the Co(0001)/monolayer MoSe₂ contact was studied in r2SCAN+rVV10 with HSE06 band edges (remark: this method failed a lab check: a barrier's change between two contacts, against spectra), where its electron barrier equals 0.684 eV and its hole barrier equals 1.12 eV.
Within r2SCAN+rVV10 with HSE06 band edges, fcc Pb(110) on an orthorhombic Ag₂GeS₃(100) substrate (remark: this method failed a lab check: a barrier's change between two metals on one substrate) is found to have an electron barrier of 0.188 eV and a hole barrier of 1.43 eV.
Within r2SCAN+rVV10 with HSE06 band edges, fcc Cu(110) on a tetragonal Sr₄P₂O(001) substrate, fit 4 (remark: this method failed a lab check: a barrier's change between two metals on one substrate) is found to have an electron barrier of 0.0433 eV and a hole barrier of 1.86 eV.
Within r2SCAN+rVV10 with HSE06 band edges, fcc Au(111) on an orthorhombic Tl₂BeF₄(100) substrate (remark: this method failed a lab check: a barrier's change between two metals on one substrate) is found to have an electron barrier of 2.68 eV and a hole barrier of 2.38 eV.
P63/mmc Hf(10-11) on Pnna BiTaO4(010) was studied in r2SCAN+rVV10 with HSE06 band edges (remark: this method failed a lab check: a barrier's change between two metals on one substrate), where its electron barrier equals 0.291 eV and its hole barrier equals 3.92 eV.
cubic Fe(100) on an orthorhombic KNbO₃(100) substrate, fit 2 was studied in r2SCAN+rVV10 with HSE06 band edges (remark: this method failed a lab check: a barrier's change between two metals on one substrate), where its electron barrier equals -0.0137 eV and its hole barrier equals 3.30 eV.
cubic LaSe(100) on a cubic InAs(100) substrate was studied in r2SCAN+rVV10 with HSE06 band edges (remark: this method failed a lab check: a barrier's change between two metals on one substrate), where its electron barrier equals -0.782 eV and its hole barrier equals 1.07 eV.
Within r2SCAN+rVV10 with HSE06 band edges, Fm-3m Al(110) on I-42d CuInS2(110) (remark: this method failed a lab check: a barrier's change between two metals on one substrate) is found to have an electron barrier of 0.413 eV and a hole barrier of 0.775 eV.
tetragonal Ta₂Si(101) on a ferroelectric orthorhombic HfO₂(110) substrate was studied in r2SCAN+rVV10 with HSE06 band edges (remark: this method failed a lab check: a barrier's change between two metals on one substrate), where its electron barrier equals 2.10 eV and its hole barrier equals 3.94 eV.
TiAl(101)/rhombohedral trifluoride-structured AlF₃(112̄0) was studied in r2SCAN+rVV10 with HSE06 band edges, where its electron barrier equals 2.75 eV.
Within r2SCAN+rVV10 with HSE06 band edges, bcc Ta(110) on a monoclinic MgWO₄(010) substrate (remark: this method failed a lab check: a barrier's change between two metals on one substrate) is found to have an electron barrier of 0.474 eV and a hole barrier of 4.34 eV.
cubic YbHg(110) on a cubic Tm₂O₃(110) substrate was studied in r2SCAN+rVV10 with HSE06 band edges (remark: this method failed a lab check: a barrier's change between two metals on one substrate; 4f levels left out), where its electron barrier equals 1.21 eV and its hole barrier equals 4.44 eV.
Within r2SCAN+rVV10 with HSE06 band edges, Fm-3m Ag(110) on R-3m RbSmS2(0001), fit 2 (remark: this method failed a lab check: a barrier's change between two metals on one substrate; 4f levels left out) is found to have an electron barrier of 2.83 eV and a hole barrier of 0.263 eV.
Within r2SCAN+rVV10 with HSE06 band edges, tetragonal TiAl₃(001) on a monoclinic Cu₂GeS₃(010) substrate, fit 2 (remark: this method failed a lab check: a barrier's change between two metals on one substrate) is found to have an electron barrier of 0.292 eV and a hole barrier of 0.938 eV.
hexagonal Ru(101̄0) on a monoclinic ZnWO₄(010) substrate was studied in r2SCAN+rVV10 with HSE06 band edges (remark: this method failed a lab check: a barrier's change between two metals on one substrate), where its electron barrier equals 0.637 eV and its hole barrier equals 3.71 eV.
cubic TiC(100) on a cubic SnF₃(100) substrate was studied in r2SCAN+rVV10 with HSE06 band edges (remark: this method failed a lab check: a barrier's change between two metals on one substrate), where its electron barrier equals 2.14 eV and its hole barrier equals 1.83 eV.
hexagonal Ti₂GaC(0001) on a hexagonal MoS₂(0001) substrate was studied in r2SCAN+rVV10 with HSE06 band edges (remark: this method failed a lab check: a barrier's change between two metals on one substrate), where its electron barrier equals 0.541 eV and its hole barrier equals 0.905 eV.
Within r2SCAN+rVV10 with HSE06 band edges, Cmce CoGe2(111) on I-42d CuBSe2(101) (remark: this method failed a lab check: a barrier's change between two metals on one substrate) is found to have an electron barrier of 1.73 eV and a hole barrier of 0.617 eV.
Within r2SCAN+rVV10 with HSE06 band edges, hexagonal Dy(101̄0) on a Ruddlesden-Popper Ba₂ZrS₄(001) substrate (remark: this method failed a lab check: a barrier's change between two metals on one substrate; 4f levels left out) is found to have an electron barrier of -1.32 eV and a hole barrier of 2.68 eV.
Au(111)/monoclinic tungsten trioxide-structured WO₃(010) was studied in r2SCAN+rVV10 with HSE06 band edges, where its electron barrier equals 0.279 eV.
Within r2SCAN+rVV10 with HSE06 band edges, orthorhombic Cu₃Ge(100) on a monoclinic HfSe₃(001) substrate (remark: this method failed a lab check: a barrier's change between two metals on one substrate) is found to have an electron barrier of 0.109 eV and a hole barrier of 0.717 eV.
P4/nmm Ta2Se(001) on P-4m2 HgCdTe2(001) [zincblende (100)] was studied in r2SCAN+rVV10 with HSE06 band edges (remark: this method failed a lab check: a barrier's change between two metals on one substrate), where its electron barrier equals -0.450 eV and its hole barrier equals 0.883 eV.
bcc Na(111) on an orthorhombic CaNb₂O₄(010) substrate was studied in r2SCAN+rVV10 with HSE06 band edges (remark: this method failed a lab check: a barrier's change between two metals on one substrate), where its electron barrier equals 1.96 eV and its hole barrier equals 0.134 eV.
Within r2SCAN+rVV10 with HSE06 band edges, P63/mmc Er(0001) on I-42d ZnSnSb2(101) (remark: this method failed a lab check: a barrier's change between two metals on one substrate; 4f levels left out) is found to have an electron barrier of 0.254 eV and a hole barrier of 0.108 eV.